Calculated properties

We ran transition-state theory on optB88-vdW//r²SCAN+rVV10 (no better than guessing on published processes) on the initial uptake of bis(cyclopentadienyl)dimethylhafnium after the inhibitor (dimethylamino)trimethylsilane (100 Pa; a full layer wherever it stays) on bare copper(111) versus amorphous SiO2, OH coverage 4.1 nm⁻² (precursor at 10 Pa) (remark: r2SCAN+rVV10 missed its lab check on sticking probabilities; first steps on ideal surfaces, not a film's selectivity; one patch of a glass that a learned potential made; the limits are for a further step that takes 1 s or no time; the slab has a lower form; this approach missed its lab check on selectivity; uptake on Cu(111) may be too high; uptake on SiO2 is rough) and found that its lower estimate of log10 of the relative uptake rate, Cu(111) vs. SiO2, at T = 150 °C is 15.4, its lower estimate of log10 of the relative uptake rate, Cu(111) vs. SiO2, at T = 250 °C is 12.3, its upper bound on log10 of the uptake-rate ratio, Cu(111) to SiO2, at 150 °C is 21.2 and its upper bound on log10 of the uptake-rate ratio, Cu(111) to SiO2, at 250 °C is 17.1.